Crystal & Space group & Theory & Formation energy [eV/atom] & experiment \\
\hline
D022 TiAl3 & I4/mmm & SCAN & -0.41 & formation enthalpy -146.4 kJ/mol (DO22, 298 K) \\
vacancy-ordered double perovskite rubidium hexabromotellurate & - & r2SCAN, corrected for spin-orbit coupling & -1.18 & - \\